Calculated properties

When CuNi9O10 (P-1, #2) is calculated with r²SCAN+U, the density is 6.80 g/cm³ and the energy above competing phases is 26 meV/atom.
When GdAg9Au17 (Imm2, #44) is calculated with r2SCAN, the volume is 17.8 Å³/atom.
When Mn2Fe3Si3 (Cmcm, #63) is calculated with r2SCAN, the energy of formation is -0.33 eV/atom.
We ran r²SCAN+rVV10 on Te2S (C2, #5) and found that its density is 5.31 g/cm³, its energy above competing phases is 19 meV/atom and its cohesive energy is 2.68 eV/atom.